Simulation summary

compound	space group	case	method	specific surface energy [J/m²]
CsMgInAs2	C2/m, #12	(0 1 0) surface, 8.8 Å slab	AM05	0.45
CrRh	Cmmm	(100) surface, 5.7 Å film	r²SCAN	2.87